Computed values

Q: What does r²SCAN give for a Ga atom (bonded to 4 O; 3.84 Å from the defect) at an O vacancy holding one H (charge -1; as H on metal; the missing O was bonded to 3 Ga; nearest metals Ga at 1.6 Å, In at 2.2 Å, Ga at 2.3 Å, Ga at 2.9 Å and Ga at 3.4 Å) in amorphous In-Ga-O with In:Ga = 1:2 (remark: not checked against measurements; a learned potential made the glass; metals trap two of the electrons, and in HSE06 such forms are almost never as stable as charge +1; without the cell's charged background, about 0.2 eV higher per unit of positive charge; with the core hole its sign may differ)?
A: The initial-state ΔBE(Ga 1s) vs. the Ga mean in the defect-free film is -0.31 eV and the initial-state Ga 1s core-level shift (CLS) from the same atom's binding energy in the pristine structure is -0.23 eV.

Q: What does LAK on r2SCAN geometries give for an In atom (bonded to 4 O and 1 H; to 5 O without the defect; 1.80 Å from the defect) at an O vacancy with one H 2.1 Å away (charge -1; as H on metal; the missing O was bonded to 1 In and 3 Zn; the metals nearest to the vacant site are Zn at 1.6 Å, Zn at 1.9 Å, In at 2.0 Å, Zn at 2.7 Å and Zn at 3.3 Å) in amorphous In-Ga-Zn oxide (In:Ga:Zn = 3:1:1) (remark: such values missed their lab check, which had only other elements; a learned potential made the glass; it may ionize in a larger cell; metals trap two of the electrons, and in HSE06 such forms are almost never as stable as charge +1)?
A: The ¹¹⁵In quadrupolar coupling constant C_Q is -288 MHz.

Q: What does r2SCAN ΔSCF on r2SCAN+rVV10 geometries give for a surface Mo atom (bonded to O and 10 Mo, and to C and O of the adsorbate; 1.1 Å below the adsorbate-free surface's top heavy atom; one of 3 alike) beside intact adsorbed tricarbonyl(1,3-cyclohexadiene)ruthenium on O-covered Mo(110) (0.50 ML, threefold sites, 2×1) (0.89 nm⁻² coverage) (remark: its lab check passed, but had no case like this; a bond of the surface opens)?
A: The Mo 3d5/2 core-level binding energy relative to EF (calibrated against one experimental peak) is 228.16 eV, the EB(Mo 3d5/2) − EB(substrate Mo 3d5/2) is 0.26 eV, the initial-state part of BE(Mo 3d5/2) − BE(substrate Mo 3d5/2) is 0.35 eV and the final-state contribution to the Mo 3d5/2 core-level shift relative to the substrate peak is -0.09 eV.

Q: What does rev-vdW-DF2 give for the reaction Al(C2H5)(acac)* → Al(acac)* + C2H5* on Al-terminated Ni2Al3(10-11) (acac: acetylacetonate) (remark: this method missed its lab check; the saddle has no imaginary mode on a rigid slab)?
A: The activation energy (Ea) relative to the adsorbed reactant state is 0.77 eV.

Q: What does r²SCAN give for a self-supporting film (orientation (100), thickness 1.75 nm) of CoSi (cobalt monosilicide) (P213) (32 atomic layers, Co/Si termination on both surfaces, each cut 0.87 Å above the next Co/Si layer, ordered O adlayer on the top surface at 5.2 atoms/nm², T = 300 K, transport along the higher-conductance in-plane <100> direction, projected onto atomic spheres) (remark: magnetic here, unlike the bulk, perhaps spuriously)?
A: The ballistic conductance fraction on the O adatoms is 0.9 %, the relative contribution of atomic layer 1 from the top (cobalt) to the ballistic conductance is 2.9 %, the relative contribution of atomic layer 2 from the top (silicon) to the ballistic conductance is 0.2 %, the relative contribution of atomic layer 3 from the top (silicon) to the ballistic conductance is 0.6 %, the relative contribution of atomic layer 4 from the top (cobalt) to the ballistic conductance is 4.6 % and the relative contribution of atomic layer 5 from the top (cobalt) to the ballistic conductance is 3.6 %.

Task: estimate the HSE06 on r2SCAN geometries result for an O atom (bonded to 1 In and 3 Zn; 3.14 Å from the defect) at an O vacancy (charge +2; the missing O was bonded to 2 In and 2 Zn; nearest metals Zn at 2.4 Å, In at 2.5 Å, Zn at 2.7 Å, In at 2.8 Å and Zn at 2.9 Å) in amorphous In-Zn oxide (In:Zn = 1:1) (remark: such values missed their lab check; a learned potential made the glass).
Answer: electric quadrupole coupling constant C_Q of the O-17 nucleus -2.77 MHz

Q: What does rev-vdW-DF2 give for decomposition of CH4* to CH3* + H* on Al/Ir-terminated IrAl(110) preloaded with 7.8 CH3/nm² (slab area 1.02 × 10⁻¹⁴ cm² per cell) (remark: the barrier may be too high, as the path starts above the reactants' lowest state)?
A: The length of the breaking C-H bond in the transition state is 1.49 Å, the absolute value of the transition-state imaginary frequency, frozen slab is 832 1/cm, the Q_ads^TS (Bader, net) is -0.04 e and the ZPVE correction to the forward barrier height is -0.06 eV.

Q: What does HISS give for oxygen on the arsenic site near the Al2O3/In0.5Ga0.5As(001) interface (As-terminated In0.5Ga0.5As) (site 4.4 Å inside In0.5Ga0.5As from interface 1, where the upper (001) face of In0.5Ga0.5As, terminated by As, meets Al2O3, with 2 Ga and 2 In nearest neighbours) (remark: one site in one model; a metastable level in HSE06; the same calculation in HSE06 missed its lab check)?
A: The defect transition level (+1/0) above EV of In0.5Ga0.5As is 0.79 eV.

Task: estimate the harmonic transition-state theory on optB88-vdW//rev-vdW-DF2 result for the reaction CoO(EtCp)* → Co(EtCp)* + O* on Co(0001) (remark: the same calculation in rev-vdW-DF2 missed its lab check on barriers).
Answer: decadic logarithm of the forward rate coefficient in s⁻¹ at 200 °C 8.3, decadic logarithm of the forward rate coefficient in s⁻¹ at 300 °C 9.1, decadic logarithm of the forward rate coefficient in s⁻¹ at 400 °C 9.7 and log10(k_rev/s⁻¹) at 300 °C, per site at unit coverages 9.0

Task: estimate the HSE06 result for a fluorine–titanium defect pair (F_O–Ti_Hf) in m-hafnia (charge -1, spin 1, on the O site with 3 Hf at a mean 2.08 Å, about C1 symmetry, nucleus: Ti with 6 O at 2.13 to 2.34 Å and 1 F at 2.22 Å, part of the defect and with the most spin).
Answer: net unpaired spin inside the atomic Voronoi polyhedron 1.652 electrons, site-projected net spin of s character (PAW sphere) 0.007 electrons, PAW-sphere p spin population of the atom 0.011 electrons and d-orbital spin population in the atom's PAW sphere 1.554 electrons

Task: estimate the r2SCAN on HSE06 geometries result for a magnesium–vacancy defect pair (Mg_B–V_N) in h-boron nitride (P63/mmc) (at the measured lattice, charge -1, spin 1/2, about Cs symmetry, nucleus: N with 3 B at 1.43 to 1.46 Å, 1.46 Å from the atom with the most spin, mean of 2 alike) (remark: in a test radical the isotropic part was over 25% off the all-electron value).
Answer: ¹⁴N Fermi contact hyperfine constant -1.12 MHz and nitrogen-14 anisotropic hyperfine parameter (A∥ − a)/2 0.39 MHz

Task: estimate the r²SCAN result for InAs (indium(III) arsenide) (F-43m) (under equibiaxial tensile strain in the (100) plane, relaxed along the normal).
Answer: In-As bond length (most elongated bond) under a biaxial strain of 10% 2.730 Å, In-As bond length (most elongated bond) under a biaxial strain of 12% 2.747 Å, In-As bond length (most elongated bond) under a biaxial strain of 14% 2.766 Å, In-As bond length (most elongated bond) under a biaxial strain of 16% 2.785 Å, In-As bond length (most elongated bond) under a biaxial strain of 18% 2.802 Å and In-As bond length (most elongated bond) under a biaxial strain of 20% 2.817 Å

Q: What does PBEsol ΔSCF on r2SCAN+rVV10 geometries give for a surface O atom (bonded to Zn and 2 Ga, and to Zr of the adsorbate; 0.5 Å below the adsorbate-free surface's top heavy atom) beside the adsorbed product of the step O-H* + O-Zr(C5H5)(NMe2)2* → (O)2Zr(C5H5)(NMe2)* + HNMe2 (earlier: ZrCp(NMe2)3 binds at O-H and loses NMe2 as HNMe2) on amorphous InGaZnO4 bearing 6.9 OH groups per square nanometer (0.86 nm⁻² coverage) (remark: its lab check passed, but had no case like this; one small patch, and a learned potential made the glass; the surface is metastable, as it has a lower form; the product may have lower forms)?
A: The O 1s BE (vs. E_vac of the adsorbate-free surface, one-point calibration to experiment) is 535.64 eV and the EB(O 1s) − EB(substrate O 1s) is 1.00 eV.

Q: What does optB88-vdW//rev-vdW-DF2 give for cyclo[CH2CH2CH2CH2CH2CH2]/tetragonal MoSi2(110), Mo/Si termination (remark: the same calculation in rev-vdW-DF2 missed its lab check)?
A: The Ead (negative = bound) is -0.75 eV and the E_form using CH4 gas and H2 gas as references is 3.08 eV.

Q: What does r2SCAN+rVV10 give for the etch step (*O)2Si(OH)2 + H2O(g) → (*O)Si(OH)3 + *OH (H2O breaking the Si-O back bond, with a neighbouring group of the surface as the proton's relay; once the site has reacted with 1 H2O) on (101) face of α-cristobalite SiO2 carrying 4.9 NH2 per nm² (simulation box with 1.63 nm² in-plane area) (remark: the surface is metastable, as it has a lower form)?
A: The computed band gap of the thin slab before the reaction step, including surface states is 5.53 eV and the computed energy gap Eg of the thin slab with its surface states after reaction, before product desorption is 5.53 eV.

Q: What does rev-vdW-DF2//r2SCAN+rVV10 give for the reaction 1/2 Cl2(g) → Cl(surface) on Ir(100) slab, initially bare, with Cl surface coverage of 13.6 atoms per square nanometre (periodic surface cell, 1.18 nm² in area) (remark: r2SCAN+rVV10 missed its lab check; a rebuilt layer, which a real surface needn't reach)?
A: The integral reaction energy at this coverage, averaged from zero coverage is -1.38 eV and the mean differential reaction energy over the coverage step from 10.2 per nm² to this coverage is -0.43 eV.

Q: What does r²SCAN give for an O atom (bonded to 3 In and 1 Ga; 3.59 Å from the defect) at an O vacancy (charge +2; the missing O was bonded to 4 In; nearest metals In at 2.1 Å, In at 2.2 Å, In at 2.5 Å, In at 2.7 Å and In at 3.0 Å) in amorphous In-Ga-Zn oxide (In:Ga:Zn = 10:1:1) (remark: not checked against measurements; a learned potential made the glass; includes a lasting rearrangement of the glass; without the cell's charged background, about 0.2 eV higher per unit of positive charge; with the core hole its sign may differ)?
A: The initial-state ΔBE(O 1s) vs. the O mean in the defect-free film is 0.01 eV and the initial-state O 1s core-level shift (CLS) from the same atom's binding energy in the pristine structure is -0.25 eV.

Q: What does HSE06 (relaxed in HSE06) give for interstitial H in amorphous In-Ge-O with an In/Ge atomic ratio of 5/1 (averaged over samples, EF at the CBM, relative to ½H2) (remark: a learned potential made the glass; the activation energy is too high, to judge by measurements on In-Ga-Zn oxides)?
A: The E_f + Em (lowest formation energy, long-range migration barrier), q = +1 is -0.19 eV.

Task: estimate the PBE0-D3(BJ)//ωB97X-D3(BJ) result for the gas-phase WOF4 + SiCl3 abstraction product complex before separation into WOF3 and SiCl3F (doublet state) (remark: not checked against measurements; strong spin-orbit coupling is left out).
Answer: ΔH(298 K) relative to separated reactants -119.5 kJ mol⁻¹

Task: estimate the r²SCAN result for an O atom (neighbours Zn at 1.87 Å (which has 4 O), Zn at 1.93 Å (4 O), Zn at 1.93 Å (4 O), In at 2.29 Å (4 O); 2.53 Å from the defect) at an O vacancy with one H 2.8 Å away (charge -1; as H on metal; the missing O was bonded to 1 In, 1 Ga and 2 Zn; the metals nearest to the vacant site are Ga at 1.5 Å, In at 1.8 Å, Zn at 2.7 Å, Zn at 2.9 Å and Zn at 3.0 Å) in amorphous 3:1:2 indium-gallium-zinc oxide (remark: not checked against measurements; a learned potential made the glass; it may ionize in a larger cell; metals trap two of the electrons, and in HSE06 such forms are almost never as stable as charge +1; without the cell's charged background, about 0.2 eV higher per unit of positive charge; with the core hole its sign may differ).
Answer: initial-state ΔBE(O 1s) vs. the O mean in the defect-free film -0.44 eV and initial-state O 1s core-level shift (CLS) from the same atom's binding energy in the pristine structure -0.74 eV

Task: estimate the HSE06 result for a near-interfacial N atom occupying one Si site in a stack of SiO2 on the polar planes of 4H-SiC (in 4H-SiC, 0.6 Å from C-face SiO2/4H-SiC(000-1) interface 2, site coordinated by 4 C) (remark: one site in one model; one charge is only metastable; includes a wider rearrangement of the stack; this method missed its lab check; includes rebonding).
Answer: vertical (-3 → -2) level relative to the valence band maximum of 4H-SiC 2.99 eV, E_rel (q: -3 → -2, after the vertical transition) 1.05 eV and ΔQ (-2/-3) 1.5 amu^½ Å

Q: What does HSE06 give for a chlorine–indium defect pair (Cl_Se–In_Zn) in ZnSe (zinc(II) selenide) (charge-state-specific ground-state geometry) (remark: the pair may not be bound; not checked against measurements)?
A: The trace of the relaxation volume tensor for q = +2, EF at the VBM is 23.3 Å³, the relaxation volume at charge +2, Fermi level at the bottom of the conduction band is 46.4 Å³, the dE_f/dε_∥ ((001) biaxial strain, tension positive, charge state +2, EF = E_VBM) is -77 meV/%, the minimum ∂E_form/∂ε over orientations, uniaxial tension along [110] with lateral relaxation, charge state +2, Fermi level at Ev is -41 meV/% and the maximum strain derivative of the defect formation energy over orientations, uniaxial tension along [110], charge state +2, Fermi level at the VBM is -36 meV/%.

Q: What does rev-vdW-DF2 give for the surface reaction CH3CH2CH2CH3(a) → CH3CH2CH2CH2(a) + H(a) on the Si termination of TiSi(210) (unit cell axes b < c < a) (remark: not checked against measurements)?
A: The ΔE_rxn (species adsorbed separately) is 0.40 eV.

Q: What does r2SCAN-D4/SMD//B3LYP-D4 give for the aqueous cleavage of the In-P bond of In(OH)2(H2O)-PH2 (a cluster model of InP) by water (6 further explicit waters, in pure water, hydrolysis) (remark: this method missed its lab check; the metal has fewer neighbors than in many solids, so may react far more easily than its film; the metal may hold too few waters; ωB97M-V's barriers on metals are below measured ones)?
A: The ΔG‡(25 °C, largest rise from reactants or any earlier minimum) is 84.1 kJ mol⁻¹ and the log10(k_Eyring/s⁻¹) per bond at 25 °C in pure water is -1.9.

Task: estimate the r2SCAN+rVV10 result for a free-standing (010) film of 6 cation layers cut from polar orthorhombic (Pca21) Hf0.5Zr0.5O2 (polar axis c, Hf and Zr in alternate planes, with 2 × (O added as a peroxide) on each face per 27 Å² cell) (remark: not checked against measurements).
Answer: cation sublattice layer spacing L1–L2 (L1 at the face with the higher vacuum level E_vac) 2.353 Å, cation sublattice layer spacing L2–L3 (L1 at the face with the higher vacuum level E_vac) 2.693 Å, cation sublattice layer spacing L3–L4 (L1 at the face with the higher vacuum level E_vac) 2.353 Å, cation sublattice layer spacing L4–L5 (L1 at the face with the higher vacuum level E_vac) 2.682 Å and cation sublattice layer spacing L5–L6 (L1 at the face with the higher vacuum level E_vac) 2.440 Å

Task: estimate the PBEsol ΔSCF on r2SCAN+rVV10 geometries result for a surface Zr atom (bonded to 6 O, and to N of the adsorbate; 1.0 Å below the adsorbate-free surface's top heavy atom) beside the adsorbed product of the step O-H* + Ta(NtBu)(NEt2)3 → O-Ta(NtBu)(NEt2)2* + HNEt2 on hydroxylated monoclinic ZrO2(001), with 7.5 bridging OH per nm² (coverage 0.93 per nm²) (remark: its lab check passed, but had no case like this; its calibration, in a metal, may not carry over; the product may have lower forms; less sure for a transition metal in a compound).
Answer: Zr 3d5/2 BE (vs. E_vac of the adsorbate-free surface, one-point calibration to experiment) 186.10 eV

Q: What does PBEsol on r2SCAN geometries give for a palladium substitutional on nitrogen in WN (tungsten mononitride) (Pm-3m) (remark: not checked against measurements)?
A: The solution energy of Pd relative to bulk Pd and N2 is 4.08 eV.

Task: estimate the rev-vdW-DF2//r2SCAN+rVV10 result for SiH3(NiPr2) on hydroxylated bixbyite In2O3(111) with 3.4 bridging OH per nm² (molecular adsorption, coverage 0.56 nm⁻²) (remark: not checked against measurements; at best metastable, as a reacted form is lower in r2SCAN+rVV10; a bond of the surface opens).
Answer: energy of adsorption, negative when adsorption is favorable -0.75 eV

Task: estimate the r2SCAN+rVV10 result for bilayer MoSSe along the AbA BcB → AbA CaC sliding path (bottom layer Se-Mo-S, top layer S-Mo-Se, read upward) (strain: -4% biaxial, stacking order: bottom → top, anions: uppercase) (remark: not checked against measurements).
Answer: γDW (shear, Frenkel-Kontorova) 1.001 eV/nm, formation energy of a tensile domain wall within the FK model 1.602 eV/nm and tensile domain wall width (Frenkel-Kontorova model) 7.40 nm

Q: What does r²SCAN give for the recoil ejection of O from the surface of rearranged amorphous Al2O3 with F (outward normal impulse on the oxygen atom, bound to the surface via 3 aluminum neighbors and recessed 1.41 Å from the highest atom, 1.11 nm² simulation cell at 0 K) (remark: not checked against measurements; a learned potential made the glass)?
A: The E_removal (neutral O to infinite separation, unrelaxed) is 10.00 eV.

Q: What does r2SCAN+rVV10 give for one Ne atom in TiSi2O6 with an amorphous structure (at one cell's bottleneck, in a ring of 3 Ti, 4 Si and 7 O atoms, centred 2.22 Å from the nearest atom of the undisturbed glass, closest contact Ne to O 2.40 Å) (remark: a learned potential made the glass)?
A: The jump length across the barrier is 5.3 Å, the maximum host-atom displacement between the endpoints of the migration step is 0.2 Å, the hopping barrier for that one jump from its shallower minimum, using coarser settings is 0.32 eV and the energy barrier for that single jump from its lower-energy side at coarser settings is 0.40 eV.

Task: estimate the RPBE ΔSCF on r2SCAN+rVV10 geometries result for a surface Ta atom (bonded to 3 N and H, and to C and Si of the adsorbate; level with the adsorbate-free surface's top heavy atom; one of 2 alike) beside reacted SiMe3Cl (split into C2H6Si (on Ta), CH3 (on Ta) and Cl (on Ta)) on bare θ-TaN(0001), ending in Ta (1.12 nm⁻² coverage) (remark: its lab check passed, but had no case like this; the surface is metastable, as it has a lower form; other products may be lower).
Answer: EB(Ta 4f7/2) − EB(substrate Ta 4f7/2) -0.67 eV